crystal & space group & method & worst-axis ρ$_{0λ}$ [×10⁻¹⁶ Ω m²] & spin polarisation of the current [%] \\
\hline
Ca$_{2}$NiPt$_{3}$Ga$_{4}$ & P-4m2, no. 115 & DFT-r2SCAN & 27.6 & 10 \\